Calculated properties

When tetragonal Ag₃AuIn₈ in I4/m is calculated with HSE12 (remark: doubtful), the D(E) averaged from about 0.4 eV below to about 0.4 eV above EF is 0.297 states/eV per atom.
We ran HSE06+D3(BJ) on C10H4Bi2S2 in P21/c and found that its D(E) averaged from about 0.4 eV below to about 0.4 eV above EF is 0.070 states/eV per atom.
When monoclinic FeS₂I in C2/m (+4.5% (001) biaxial strain) is calculated with DFT-PBEsol, the D(E) averaged from about 0.4 eV below to about 0.4 eV above EF is 0.870 states/eV per atom, the maximum site-projected spin moment is 0.633 μ_B and the direction-averaged in-plane stress σip (positive for tension) is 6.349 GPa.
When WMoRuCo5 in C2 (-2.4% uniaxial strain along [010], other dimensions held) is calculated with optPBE-vdW, the D(E) averaged from about 0.4 eV below to about 0.4 eV above EF is 0.902 states/eV per atom.